Simulation summary

Within MACE-MPA-0 (machine-learned potential), TiIrO4 (space group #65) is found to have a cell volume per atom of 11.1 Å^3/atom.

TaAsO5 (space group C2/c) was studied in PET-OMat-S (machine-learned potential), where its cell volume per atom equals 14.5 Å^3/atom.

Within DFT-PBE, ZrHfGeSiO8 (space group #47) is found to have a cell volume per atom of 11.1 Å^3/atom.

Si4Ge3C (space group #215) was studied in GFN1-xTB (tight binding), where its cell volume per atom equals 19.5 Å^3/atom.

HfRhGe (space group P-62m) was studied in PET-MAD-S 1.6 (machine-learned potential), where its cell volume per atom equals 16.3 Å^3/atom.

Hf3TiSi2Ge2 (space group Fmmm) was studied in PET-OMat-S (machine-learned potential), where its cell volume per atom equals 17.7 Å^3/atom.

Within PET-MAD-S 1.6 (machine-learned potential), Zr2CN (space group #123) is found to have a cell volume per atom of 12.6 Å^3/atom.

Within vdW-DF-C09, SnSSe (space group #8) is found to have a cell volume per atom of 24.3 Å^3/atom.

Ba2ZrSnO6 (space group P4/mmm) was studied in rigid-ion Morse (force field), where its cell volume per atom equals 14.4 Å^3/atom.

ZrSnS4 (space group #10) was studied in PBE+D3(BJ), where its cell volume per atom equals 22.1 Å^3/atom.

Within MACE-MPA-0+D3(BJ) (machine-learned potential), Y2GaSc9N12 (space group #12) is found to have a cell volume per atom of 11.6 Å^3/atom.

CdZn4S3Se2 (space group #8) was studied in Stillinger-Weber (force field), where its cell volume per atom equals 22.0 Å^3/atom.